| formula | space group | system | functional | remark | result |
|---|---|---|---|---|---|
| Bi2NiHfO6 | Pc, No. 7 | - | HSE06+D3 | - | magnetic moment per atom 0.00 μB per atom |
| NbTcCo | Imma, No. 74 | - | DFT (r2SCAN) | - | largest local moment 1.62 μ_B; saturation magnetization 0.00 T; magnitude of the spin polarization at the Fermi level 0.00 %; min(E_non-FM) − E_FM -76 meV per magnetic atom |
| Ag2CrSi | P4/nmm | - | DFT (r2SCAN) | the magnetic order is undecided | largest local moment 3.29 μ_B; saturation magnetization 0.09 T; magnitude of the spin polarization at the Fermi level 12 % |
| Ti4Cr2Ge5 | Ibam, No. 72 | double counting: fixed, bands: pbesol, kelvin: 600 | PBEsol+DMFT at 600 K with a fixed double counting, paramagnetic | - | calculated paramagnetic-phase band gap from dynamical mean-field theory 0.0 eV; DMFT mass enhancement 1.44; DMFT-calculated electronic heat capacity coefficient per f.u. 29.4 mJ/(mol K²); long-time μ_loc (DMFT) 0.77 μ_B; instantaneous local moment from dynamical mean-field theory 2.18 μ_B |
| NbMnSi | Pnma, No. 62 | (013) facet | DFT (r2SCAN) | - | E_vac − E_F 4.33 eV |
| NbMn2 | Fd-3m, No. 227 | - | r2SCAN+rVV10 | - | incompressibility 100 GPa |
| Ge3N4 | Pbcn, No. 60 | - | DFT (r2SCAN) | - | magnetic moment per atom 0.00 μB per atom |
| InSiPS2 | Cc, No. 9 | - | r2SCAN+rVV10 | - | ΔH_f -0.52 eV per atom |
| RhVS4 | Pca21, No. 29 | - | r2SCAN+rVV10 | - | largest local moment 1.31 μ_B; saturation magnetization 0.00 T; magnitude of the spin polarization at the Fermi level 0.00 %; min(E_non-FM) − E_FM -11 meV per magnetic atom |
| Y2HfSi | Pnma, No. 62 | - | DFT (r2SCAN) | - | crystallographic density D_x 6.26 g/cm^3; energy above the convex hull of competing phases 216 meV per atom; energy of cohesion 5.16 eV per atom; density of states at the Fermi level 0.80 per eV per atom |
| Y2O2Te | P63/mmc | - | r2SCAN+rVV10 | - | crystallographic density D_x 5.95 g/cm^3; energy of cohesion 6.60 eV per atom |
| K4Fe3AlO8 | Cc | - | r2SCAN+U | - | crystallographic density D_x 3.32 g/cm^3; energy above the convex hull of competing phases 42 meV per atom |
| La5Sb4P | P-3m1, No. 164 | - | r2SCAN+rVV10 | - | volume per atom 33.3 Å³ per atom |
| Ba2AlAtO6 | Fm-3m, No. 225 | - | DFT (r2SCAN) | with spin-orbit coupling | energy above the convex hull of competing phases 31 meV per atom |
| CsFeSiO4 | C2, No. 5 | - | DFT (r2SCAN) | - | ΔH_f -2.33 eV per atom |
| Tl2Ba2GeSe5 | I4/mcm, No. 140 | - | DFT (r2SCAN) | - | magnetic moment per atom 0.00 μB per atom |